DFT results

Compound & Space group & Method & ν_VRH & Longitudinal sound speed in the polycrystalline material [km s⁻¹] & S-wave velocity of the polycrystalline material [km s⁻¹] & Debye temperature Θ_D from the average sound velocity [K] \\
\hline
B2 LiMg & Pm-3m & PBE & 0.229 & 6.127 & 3.630 & 439.4 \\
PtNiSi & F-43m & MACE-MPA-0 (machine-learned potential) & 0.366 & 4.671 & 2.144 & 297.6 \\